DFT results

| crystal | space group | system | theory | remark | result | experiment |
|---|---|---|---|---|---|---|
| Sc₄AsSe₃ | Cmmm, No. 65 | - | HSE06 | - | incompressibility 87 GPa | - |
| Cd₂YSbO₆ | R3, No. 146 | in the Cd₂YBiO₆ lattice | r2SCAN | - | calculated Eg 2.20 eV | - |
| HfSn4Se10 | P-3m1 | - | rVV10 | - | lowest q = 0 optical phonon frequency ν_opt (minus sign if imaginary) 12.26 cm^-1 | - |
| SrZn₂AlGe | Fmm2, No. 42 | - | PET-OMat-S (machine-learned potential) | - | largest normal-mode wavenumber at the simulation cell's Brillouin-zone center 300.2 cm^-1 | - |
| K₃RbBr₄ | Cmmm, No. 65 | in the K₃RbCl₄ lattice | PBEsol | without LO-TO splitting | top zone-centre optical mode 168 cm^-1 | - |
| ScCa₂BiO₆ | R3, No. 146 | - | PBEsol | doubtful | me* 0.95 m₀ | - |
| V₂Ir₃Mg | P4/mmm, No. 123 | - | PBEsol+DMFT | - | calculated Eg 0.00 eV | - |
| TaWGe | P4/nmm, No. 129 | - | r2SCAN | - | V/N 16.4 A^3/atom | - |
| YPt | Cmcm, No. 63 | - | HSE06 | - | DOS near EF (about ±0.2 eV) 0.559 states/eV per atom; mean Fermi velocity ⟨vF⟩ 5.667 10⁵ m/s | - |
| BaTiNb₂O₈ | P-3m1, No. 164 | +1.5% [11-20] uniaxial strain | PET-OMat-S+D3(BJ) (machine-learned potential) | - | V/N 17.3 A^3/atom | - |
| BaSrScNbO₆ | Cm, No. 8 | (001) in-plane biaxial strain of +1% | PBEsol | - | lowest q = 0 optical phonon frequency ν_opt (minus sign if imaginary) -29.67 cm^-1; orientationally averaged electronic relative permittivity εr,∞ 5.114; isotropically averaged refractive index n(λ → ∞) 2.261 | - |
| YBS₃ | C2/m, No. 12 | - | PBEsol | - | incompressibility 80 GPa | - |
| InGaBr6 | C2 | - | SCAN | doubtful | me* 1.11 m₀ | - |
| SrCdBiF | P4/nmm, No. 129 | -1% [110] uniaxial strain | r2SCAN | - | V/N 24.6 A^3/atom | - |
| chalcopyrite CdSiAs2 | I-42d | +1.5% shear strain between [110] and [001] | SCAN+rVV10 | - | E(ε) − E(0) 0.413 meV/atom; shear stress 0.680 GPa | - |
| NiCoO2 | R-3m | - | MACE-MPA-0 (machine-learned potential) | - | lowest q = 0 optical phonon frequency ν_opt (minus sign if imaginary) 137.4 cm^-1 | - |
| Hg₅SSeTe₃ | R3m, No. 160 | - | SOGGA | - | polycrystalline shear modulus in the Voigt-Reuss-Hill approximation 13.39 GPa; E_Hill 36.70 GPa; elastic stiffness c11 69.33 GPa; elastic stiffness c12 37.32 GPa; elastic stiffness c13 33.34 GPa; elastic stiffness c33 77.40 GPa | - |
| NaBaNb2O6 | P4/mmm | - | r2SCAN | - | basal-plane ρe-ph at room temperature 16.97 μΩ cm; phonon-limited resistivity along the c axis at room temperature 15.87 μΩ cm; electron-phonon coupling constant λ 0.215; electronic mean free path at room temperature 13.64 nm | - |
| MgLa₂SiO₆ | C2/m, No. 12 | - | r2SCAN | - | V/N 11.1 A^3/atom | - |
| HfTiSi2C4 | P3m1 | - | AM05 | - | E_form -0.02 eV per atom | - |
| B₃N₂P | I-4m2, No. 119 | - | PBEsol+D3(BJ) | doubtful | direction-averaged hole mass mh (harmonic mean) 0.280 m₀ | - |
| wurtzite BP | P63mc | -1.2% uniaxial strain along [0001] | HISS | - | calculated Eg 2.05 eV | unstrained BP (F-43m): band gap 2.02 eV |
| KAlSiO₄ | I-4, No. 82 | (110) in-plane biaxial strain of +3.6% | HISS | - | calculated Eg 7.03 eV | - |
| VFe₂Cu | I-4m2, No. 119 | - | MACE-MPA-0 (machine-learned potential) | without LO-TO splitting | top zone-centre optical mode 223 cm^-1 | - |
| Sn₄SSeTe₂ | R-3m, No. 166 | - | LDA | - | lowest q = 0 optical phonon frequency ν_opt (minus sign if imaginary) -37.11 cm^-1 | - |
| NaRbBi₂O₄ | C2, No. 5 | - | r2SCAN | - | direction-averaged hole mass mh (harmonic mean) 1.825 m₀ | - |
| ZrTi₂Co₆Ge₃ | Immm, No. 71 | - | LDA | doubtful: it includes the strain energy of another functional's geometry | E_form -0.53 eV per atom | - |
| CdPbF₆ | R-3, No. 148 | (0001) in-plane biaxial strain of -1.5% | OFR2 | - | calculated direct gap Eg,dir 2.409 eV | - |
| MnTiF₆ | P-1, No. 2 | - | PBEsol | - | largest normal-mode wavenumber at the simulation cell's Brillouin-zone center 596.3 cm^-1; maximum local spin moment 4.285 μ_B | - |
| RhO₂F₆ | P-1, No. 2 | at 8 GPa | rVV10 | - | longest Rh–X distance (X = first-shell neighbor) 1.888 Å; relative change in volume ΔV/V0 -19.85 % | - |
| MgGa₂HfO₆ | R3, No. 146 | - | HSE06 | - | calculated Eg 5.43 eV | - |
| CoNi₃Pd₂ | P2/m, No. 10 | - | PBEsol | - | longitudinal sound velocity vl (polycrystalline) 5.598 km/s; S-wave velocity of the polycrystalline material 2.801 km/s; elastic-constant Debye temperature TD 409.4 K | - |